First-principles data

formula; space group; system; method; remark; result
Al₃Sc₂In₂N₇ (aluminum scandium indium nitride); I4/mmm, no. 139; biaxial ε_∥ = -0.75%, (001) plane; PET-OMAD-S (machine-learned potential); -; "elastic strain energy 1.417 meV atom⁻¹; mean in-plane stress σ_∥ (positive = tensile) -2.936 GPa"
Si4Ge3Sn; Pmm2; +4.5% biaxial strain in the (010) plane; GGA-PBEsol; -; "elastic strain energy 44.58 meV atom⁻¹; mean in-plane stress σ_∥ (positive = tensile) 6.487 GPa"
intermetallic HfZr₂Ag; P4/mmm, no. 123; biaxial ε_∥ = -1%, (110) plane; PET-MAD-S 1.6 (machine-learned potential); -; "elastic strain energy 1.472 meV atom⁻¹; mean in-plane stress σ_∥ (positive = tensile) -1.055 GPa"
Rb₂Si₂Se₅; C2/c, no. 15; -3.6% (001) biaxial strain, out-of-plane dimension fixed; GGA-PBEsol; -; "elastic strain energy 7.346 meV atom⁻¹; mean in-plane stress σ_∥ (positive = tensile) -1.139 GPa"
Cu₄ZnHgSn₂Se₆Te₂; Cm, no. 8; -1.5% uniaxial deformation along [010]; GGA-PBEsol; -; "elastic strain energy 1.019 meV atom⁻¹; longitudinal stress in uniaxial tension (+) or compression (−) -0.816 GPa"
sphalerite-type CdSe; -; +2.25% uniaxial deformation along [111]; PET-OMAD-S (machine-learned potential); -; "elastic strain energy 2.566 meV atom⁻¹; longitudinal stress in uniaxial tension (+) or compression (−) 1.324 GPa"
Sr₅CaO₆ (strontium calcium oxide); C2/m, no. 12; -3% (010) biaxial strain, out-of-plane dimension fixed; rigid-ion Morse (force field); -; "elastic strain energy 19.32 meV atom⁻¹; mean in-plane stress σ_∥ (positive = tensile) -6.796 GPa"
FeCo2Ni2; R3m; +1.5% biaxial strain in the (0001) plane; MEAM (force field); -; "elastic strain energy 5.297 meV atom⁻¹; mean in-plane stress σ_∥ (positive = tensile) 4.881 GPa"
ZnNbVO₆ (zinc niobium vanadium oxide); Cm, no. 8; -2% uniaxial deformation along [100]; PET-OMat-S (machine-learned potential); -; "elastic strain energy 1.772 meV atom⁻¹; longitudinal stress in uniaxial tension (+) or compression (−) -2.280 GPa"
CaAl₂S₄ (calcium aluminum sulfide); I422, no. 97; +1.6% uniaxial deformation along [100]; GGA-PBEsol; -; "elastic strain energy 0.643 meV atom⁻¹; longitudinal stress in uniaxial tension (+) or compression (−) 0.634 GPa"
intermetallic AgInGa₅; P4/mmm, no. 123; biaxial ε_∥ = -1.2%, (110) plane; PET-OMat-S (machine-learned potential); doubtful: it relaxed to a cell whose proportions differ from the given one's by over 8%; "elastic strain energy 0.869 meV atom⁻¹; mean in-plane stress σ_∥ (positive = tensile) -0.511 GPa"
MgAg2MnO4; P2/m; -2.25% biaxial strain in the (001) plane; MACE-MPA-0 (machine-learned potential); -; "elastic strain energy 9.211 meV atom⁻¹; mean in-plane stress σ_∥ (positive = tensile) -5.524 GPa"
Zr₁₂AlGaO₂ (zirconium aluminum gallium oxide); R3̄, no. 148; biaxial ε_∥ = +1%, (0001) plane; SevenNet-l3i5 (machine-learned potential); -; "elastic strain energy 1.906 meV atom⁻¹; mean in-plane stress σ_∥ (positive = tensile) 1.467 GPa"
intermetallic Ti₆NiAl; Pm3̄, no. 200; biaxial ε_∥ = +1%, (001) plane; PET-OMAD-S (machine-learned potential); -; "elastic strain energy 2.055 meV atom⁻¹; mean in-plane stress σ_∥ (positive = tensile) 2.137 GPa"
HfTiMo₂N₂ (hafnium titanium molybdenum nitride); Pm, no. 6; shear strain of +2.25% between the [001] and [010] directions; MACE-MPA-0 (machine-learned potential); -; "elastic strain energy 1.763 meV atom⁻¹; τ 1.970 GPa"
cubic Hf₃N₄; I4̄3d, no. 220; -1.2% uniaxial deformation along [111]; PET-OMat-S (machine-learned potential); -; "elastic strain energy 1.464 meV atom⁻¹; longitudinal stress in uniaxial tension (+) or compression (−) -3.608 GPa"
pyrochlore Sc₂Si₂O₇; -; shear strain of +2.25% between the [001] and [110] directions; rigid-ion Morse (force field); -; "elastic strain energy 0.286 meV atom⁻¹; τ 0.474 GPa"
ZnTe; P42/mnm; +3% shear strain between [110] and [001]; PET-OMat-S (machine-learned potential); -; "elastic strain energy 1.577 meV atom⁻¹; τ 0.545 GPa"
hexagonal SrNiO₃; -; -1.5% uniaxial deformation along [11̄00]; r2SCAN+rVV10; -; "elastic strain energy 1.509 meV atom⁻¹; longitudinal stress in uniaxial tension (+) or compression (−) -2.772 GPa"
wurtzite GaAs; P6₃mc, no. 186; biaxial ε_∥ = +1.5%, (112̄0) plane; GFN1-xTB (tight binding); -; "elastic strain energy 3.773 meV atom⁻¹; mean in-plane stress σ_∥ (positive = tensile) 1.660 GPa"
cubic TiS₂; Fd3̄m, no. 227; biaxial ε_∥ = +1%, (110) plane; LDA; -; "elastic strain energy 1.416 meV atom⁻¹; mean in-plane stress σ_∥ (positive = tensile) 1.235 GPa"
InAl₆P₇ (indium aluminum phosphide); R3m, no. 160; +2% uniaxial deformation along [112̄0]; SevenNet-l3i5 (machine-learned potential); -; "elastic strain energy 2.770 meV atom⁻¹; longitudinal stress in uniaxial tension (+) or compression (−) 2.065 GPa"
Ti2Ag; I4/mmm; -2.25% uniaxial strain along [001]; MACE-MPA-0 (machine-learned potential); -; "elastic strain energy 2.241 meV atom⁻¹; longitudinal stress in uniaxial tension (+) or compression (−) -1.809 GPa"
BaLaMn₂S₅ (barium lanthanum manganese sulfide); P4/mmm, no. 123; biaxial ε_∥ = -0.75%, (001) plane; GGA-PBEsol; doubtful; elastic strain energy 1.353 meV atom⁻¹
La₂Zr₂O₇ (lanthanum zirconium oxide); C2/m, no. 12; +3% (001) biaxial strain, out-of-plane dimension fixed; SevenNet-l3i5 (machine-learned potential); -; "elastic strain energy 24.42 meV atom⁻¹; mean in-plane stress σ_∥ (positive = tensile) 6.538 GPa"
VTi₅C₆ (vanadium titanium carbide); C2/m, no. 12; biaxial ε_∥ = +1.5%, (100) plane; MACE-MPA-0 (machine-learned potential); -; "elastic strain energy 7.808 meV atom⁻¹; mean in-plane stress σ_∥ (positive = tensile) 8.214 GPa"
intermetallic Ag₅Cu₃; Amm2, no. 38; -1.6% uniaxial deformation along [010]; EAM (force field); -; "elastic strain energy 0.740 meV atom⁻¹; longitudinal stress in uniaxial tension (+) or compression (−) -1.019 GPa"
Hg₂Cd₄S₃Se₃; P3m1, no. 156; biaxial ε_∥ = -0.8%, (0001) plane; PET-MAD-S 1.6 (machine-learned potential); -; "elastic strain energy 0.929 meV atom⁻¹; mean in-plane stress σ_∥ (positive = tensile) -0.680 GPa"
CaCu5-type YCo₅; -; +1.5% uniaxial deformation along [112̄0]; PET-OMat-S (machine-learned potential); -; "elastic strain energy 1.235 meV atom⁻¹; longitudinal stress in uniaxial tension (+) or compression (−) 1.878 GPa"
intermetallic Ag₂Zn₅Al; Pbam, no. 55; biaxial ε_∥ = +1%, (010) plane; GGA-PBEsol; doubtful; elastic strain energy 0.926 meV atom⁻¹
CdF₂ (cadmium fluoride); Pnma, no. 62; biaxial ε_∥ = +3%, (010) plane; r²SCAN; -; "elastic strain energy 9.426 meV atom⁻¹; mean in-plane stress σ_∥ (positive = tensile) 4.412 GPa"
In₆GaAs₆Sb; R3m, no. 160; biaxial ε_∥ = +1.2%, (0001) plane; r²SCAN; -; "elastic strain energy 2.894 meV atom⁻¹; mean in-plane stress σ_∥ (positive = tensile) 1.353 GPa"